| crystal | space group | system | functional | remark | highest spin moment of any atom [Bohr magnetons] |
|---|---|---|---|---|---|
| Ru3Ca2O8 | C2/m | - | hybrid DFT (HSE06) | - | 1.356 |
| IrBa3O6 | - | (010)-cut slab, about 12 Å thick (on the ordered crystal's own axes), with Se for the outermost O | hybrid DFT (HSE06) | - | 1.369 |
| Al3FeZr3Si2 | P31m | neutral iron on the zirconium site (FeZr), 27-atom cell | DFT (r2SCAN) | doubtful | 3.041 |
| Pu2O3 | P-3m1 | (0001) surface, 11.7 Å film | LDA+U | - | 4.327 |